Calculated properties

YIr contact on CdSe(10-10) by r2SCAN with HSE06 band edges (remark: this method failed its lab check) => electron injection barrier -0.33 eV, hole injection barrier 1.74 eV
NdPt2(111) on top of La2O2S(0001) by r2SCAN+rVV10 (remark: this method failed a lab check: work of separation) => work of interfacial separation 1.33 J m⁻²
F-43m InP(110) on F-43m BeTe(110) by r2SCAN+rVV10 => work of separation (WoS) 1.48 J m⁻², smallest atom-to-atom distance between the two slabs 2.13 Å, interface dipole Δ -0.03 eV
crystalline Os/a-ZrO2 by DFT-r2SCAN (remark: a learned potential made the glass; this method failed its lab check) => effective work function 4.691 eV
Ba0.5Ca0.5TiO3/KTaO3 on SrTiO3(001) by a dielectric-dependent hybrid with spin–orbit coupling (remark: this method failed a lab check: barrier for electrons) => conduction band lineup (second layer measured from the first layer) 0.028 eV
crystalline Nb3ScN4/a-ZrO2, with 7 interfacial O atoms per nm² by r2SCAN with HSE06 band edges (remark: a learned potential made the glass; doubtful) => hole injection barrier 3.169 eV
bilayer CdPb2O2Cl2 by r2SCAN+rVV10 => interlayer separation energy 0.354 J m⁻², tangential interface stiffness (K_t) 21.9 GPa/nm, interlayer distance between facing atomic planes 2.612 Å
K2PtCl4(111) on top of ScAlN2(010) [wurtzite (10-10)] by r2SCAN+rVV10 => work of interfacial separation 1.28 J m⁻², shortest nearest-neighbour distance across the interface 2.06 Å, interface dipole Δ 0.53 eV